Calculated properties

Formula & Case & Functional & Remark & O 1s BE shift (initial state only) vs. mean O BE of the defect-free film [eV] & ΔEB(O 1s, initial state) with respect to the same site in the defect-free cell [eV] \\
\hline
amorphous InGaZnO4 quenched at 3 K/ps & O atom (bonded to 1 In, 1 Ga and 2 Zn; 3.20 Å from the defect) at interstitial H (charge -1; as a hydroxyl; nearest metals Zn at 2.3 Å, Zn at 2.6 Å, Zn at 2.6 Å, In at 2.7 Å and Zn at 2.9 Å) & r²SCAN & not checked against measurements; a learned potential made the glass; metals trap two of the electrons, and in HSE06 such forms are almost never as stable as charge +1; includes a lasting rearrangement of the glass; without the cell's charged background, about 0.2 eV higher per unit of positive charge; with the core hole its sign may differ & 0.32 & 0.30 \\